Crystal, System, Functional, Lowest Wiberg bond order from Zn to the ligand's amine N, max WBI(Zn–N_amine) to the ligand, Zn–ligand Wiberg bond order (carboxyl O donor)
aqueous species Zn(C2H4NO2)3⁻, "distorted octahedral, singlet, ligand bound by 3 amine N and 3 carboxyl O; ligand, in any protonation state: glycinate", ωB97M-V/SMD//B3LYP-D4 with no outer waters, 0.12, 0.14, 0.10